Simulation summary

Compound & Space group & Theory & Remark & Formation energy [eV/atom] \\
\hline
tetragonal UPtGa$_5$ & P4/mmm & HSE06 hybrid DFT & doubtful: the cells may be in different spin or electronic states, so their differences needn't come from the stated change & -0.66 \\